1. monoclinic Ge₄Bi₃SbS₄Te₆ (space group #8): rev-vdW-DF2 mean distance from Bi to its 3 nearest neighbours 2.857 Å, mean distance from Sb to its 3 nearest neighbours 2.981 Å